Computed values

formula & symmetry & system & method & surface energy [J/m2] \\
\hline
HfMoSi & Pnma & (102) surface & r²SCAN+rVV10 & 2.99 \\